## TaTi2Sn2Se10 (space group No. 12), freestanding sheet, 1-layer
rVV10 results
cleavage energy: 0.42 J/m^2

## Mg2Pb3S4Se (space group R-3m)
PBEsol results
Debye temperature from elastic wave velocities: 264.3 K